First-principles data

r²SCAN gives W$_3$Mo$_3$C$_4$ (P6$_3$cm, no. 185) (NM calculation) a formation energy of 0.01 eV per atom.

r²SCAN predicts that BaHf(BO$_3$)$_2$ (R$\bar{3}$, no. 148) has a mass density of 5.54 g cm⁻³, a formation energy with respect to competing phases of -37 meV/atom and an atomization energy per atom of 6.98 eV per atom.

r2SCAN+U gives Mo2O5 (Pmmn) a mean atomic volume of 13.8 Å³/atom.

r²SCAN gives Sr$_7$PtTa$_{32}$O$_{88}$ (P1, no. 1) (NM calculation) a formation energy of -3.15 eV per atom.

HSE06 gives KBaPtBi (Ama2, no. 40) a calculated band gap of 0.81 eV.

r2SCAN+rVV10 predicts that YSb$_3$Te$_6$ (P2$_1$/m, no. 11) has a mean atomic volume of 33.3 Å³/atom.

HSE06 gives TlMg3In5Te12 (I-4) a calculated band gap of 1.34 eV.

r²SCAN gives HfSb (P2$_1$3, no. 198) a formation energy of -0.61 eV per atom.

HSEsol gives Mg$_6$Zn$_7$SnTe$_7$Se$_7$ (R3, no. 146) a formation energy of -0.88 eV per atom.

r2SCAN+rVV10 predicts that the CaZnPbAs$_2$ (10$\bar{1}$7) surface (R3m, no. 160) has a surface energy per unit area of 0.62 J/m2.

r2SCAN+rVV10 gives the (100) surface of CrTaO4 (I41md) an E$_{vac}$ − E$_{VBM}$ of 6.49 eV.

r2SCAN+rVV10 predicts that HfZr$_2$Ge$_3$Sb$_2$Te (P4/nmm, no. 129) has a mean atomic volume of 21.0 Å³/atom.

r2SCAN+rVV10 gives Sc$_2$Mg$_2$Ru (I4/mmm, no. 139) a magnetic moment per atom of 0.00 Bohr magnetons per atom.

RPA, on RPBE's structures predicts that the (001) surface of Ru2TiAl (I4/mmm) has a RPA adsorption energy of CO of -1.72 eV.

r2SCAN+rVV10 predicts that PbSn$_3$O$_8$ (C2/c, no. 15) has a magnetic moment per atom of 0.00 Bohr magnetons per atom.

GW (G0W0@HSE06) predicts that In$_{14}$AlSb$_3$As$_{12}$ (I$\bar{4}$, no. 82) (start: HSE06) has a calculated band gap of 0.49 eV.